Computed values

Calculations on a vacancy of Ti in anatase TiO2 (I41/amd) (net spin 1 μB at charge -1 and 0 μB at charge -2, in a metastable form at charge -1) with DD-r²SCAN + one-dimensional multiphonon theory with HSE06 coupling (remark: one charge is never the lowest (negative U); the carrier changes its orbital on the way; the host also self-traps holes; from an extrapolated curve; near or past the s-wave limit, so it only shows fast capture; such values missed their lab check badly, and real capture can be far faster) yield a direct multiphonon capture cross-section at 300 K (hole capture at charge -2) of 9.1e-14 cm².

Calculations on an O atom (in ClMoO2; bonded to Mo, and to W of the surface; one of 2 alike) of the adsorbed product of the step MoO2Cl2 → MoO2Cl* + Cl* on W(110)-(2×1) with 0.5 ML of O in threefold hollow sites (coverage 0.88 per nm²) with PBEsol ΔSCF on r²SCAN+rVV10 geometries (remark: its lab check passed, but had no case like this; the product may have lower forms) yield a core-level O 1s binding energy (from the Fermi level, calibrated to one measured line) of 530.28 eV.

Calculations on a Zn atom (neighbours O at 1.92 and 2.05 Å; H at 1.77 Å; nearest metal Zn at 2.35 Å; 1.53 Å from the defect) at an O vacancy with one H 2.6 Å away (charge -1; as H on metal; the missing O was bonded to 1 Ga and 2 Zn; the metals nearest to the vacant site are Zn at 1.4 Å, Zn at 1.5 Å, Zn at 1.8 Å, Ga at 2.5 Å and Zn at 2.9 Å) in a-GaZnO (Ga:Zn = 1:5) with r2SCAN meta-GGA (remark: not checked against measurements; a learned potential made the glass; it may ionize in a larger cell; metals trap two of the electrons, and in HSE06 such forms are almost never as stable as charge +1; without the cell's charged background, about 0.2 eV higher per unit of positive charge; with the core hole its sign may differ) yield an initial-state Zn 1s binding-energy shift (relative to its element's mean in the defect-free film) of 1.27 eV and an initial-state Zn 1s binding-energy shift (relative to the same atom without the defect) of 1.23 eV.

With HSE06 (partly with r²SCAN force constants) + T-matrix and Boltzmann transport, we obtain for C_In in hexagonal InN (charge +1, C relaxed off the site, no free-carrier scattering, averaged over directions) (remark: the same calculation in r2SCAN missed its lab check on dopants that give free carriers; the defect's scattering is probably a little low; from a small supercell, whose images affect the defect strongly; rough, as an atom is too loosely held to be harmonic) a threshold defect concentration (lowering the lattice thermal conductivity at 300 K by 10%) of 7.9e+17 cm⁻³ and a threshold defect concentration (lowering the lattice thermal conductivity at 300 K by 50%) of 1.3e+19 cm⁻³.